Simulation summary

Formula; Space group; Case; Theory; Remark; Result; expt.
Br6Cs2NaTi; -; thin (110)-oriented layer, about 8 Å thick; DFT-PBEsol; -; magnetic moment per atom 0.10 μB/atom; -
GeIr2Mg4Si; P-6m2; bismuth atom occupying a germanium lattice site, 1 in 4; DFT-r2SCAN; -; substitutional energy 1.80 eV; -
RhRu2Ta; P4/mmm; neutral ruthenium-on-rhodium antisite, 32-atom cell, from the pure elements; DFT-HSE06; doubtful: it includes the strain energy of another functional's geometry; defect formation energy 0.79 eV; -
GaMg4Sn; P4/mmm; -; DFT-PBEsol; -; "elastic constant C33 75.54 GPa; elastic constant C44 27.85 GPa; Poisson's ratio (Voigt–Reuss–Hill average) 0.258; longitudinal wave velocity of the polycrystalline aggregate 4.846 km/s; v_t (polycrystal) 2.768 km/s; Θ_D (elastic) 318.1 K"; -
HfO2; Pbcn; nitrogen atom occupying an oxygen lattice site, 1 in 16; revPBE0; doubtful; calculated largest E_g near the Fermi energy 3.638 eV; undoped HfO2 (phase not stated): band gap 5.65 eV (indirect)
Ba5GaZn4; P4/mmm; -; DFT-HSE06; -; calculated electronic band gap 0.00 eV; -
La2AuAl6Ge4; R-3m; neutral Al-on-Au antisite, 52-atom cell; DFT-r2SCAN; -; electronic density of states near the Fermi level (within about 0.4 eV) 0.304 states/eV per atom; -
Cd3S4Te4Zn5; P3m1; antimony atom occupying a tellurium lattice site (site 4 of 4), 1 in 12; DFT-r2SCAN; doubtful: the moment doesn't fit the electron count, so bands are partly filled on this k-mesh; "total spin magnetic moment of the cell 0.553 Bohr magnetons; maximum site-projected spin moment 0.104 Bohr magnetons"; -
Cu3Pt2Zn3; Pmmm; neutral copper vacancy (next to 2 Cu, 4 Pt and 6 Zn), 32-atom cell; DFT-HSE06; -; electronic density of states near the Fermi level (within about 0.4 eV) 0.241 states/eV per atom; -
Mg2Y2Cu; Ibam; (100) surface, 12.7 Å film; DFT-PBEsol; -; electronic density of states near the Fermi level (within about 0.2 eV) 0.942 states/eV per atom; -
Ti6CuGa2; P-62m; Hf substituting for Ti (12-fold site), 1 in 18; DFT-PBEsol; -; electronic density of states near the Fermi level (within about 0.4 eV) 1.139 states/eV per atom; -
GaNbO4; P2/c; -; DFT (LDA); -; calculated electronic band gap 3.09 eV; -
Cr8N; P42/mnm; -; DFT-PBEsol; without LO-TO splitting; ω_max(Γ) 749 1/cm; -
BiCsRbTl(010); Imm2; 12.5 Å film; DFT-HSE06; -; calculated E_g^dir 0.418 eV; -
Ca2Rh4NiB4; Fmmm; Hf substituting for Ca, 1 in 8; r2SCAN+SOC; -; electronic density of states near the Fermi level (within about 0.4 eV) 0.225 states/eV per atom; -
YFeGe2; R-3m; (11-20) surface, 8.0 Å film; DFT-r2SCAN; "not the ground state; doubtful"; work function 3.86 eV; -